Computed values

At the r2SCAN+rVV10 level, an F atom (bonded to S; one of 4 alike) of intact adsorbed SF4 on clean Si(100)-p(2×2) surface with asymmetric dimers (coverage 0.85 × 10¹⁴ cm⁻²) (remark: at best metastable, as a reacted form is lower) shows a F–S bond length of 1.68 angstrom and a z coordinate relative to the highest non-hydrogen atom of the slab without adsorbate of 1.6 angstrom.
According to ωB97M-V//r2SCAN+rVV10, NF3 adsorbed on hydroxylated hexagonal La2O3(0001), with 10.0 OH per nm² (coverage 0.83 per nm², intact) (remark: not checked against measurements; one of several forms of this termination; the surface is metastable, as it has a lower form; at best metastable, as a reacted form is lower in r2SCAN+rVV10) has a binding energy to the surface (negative if bound) of -0.29 eV.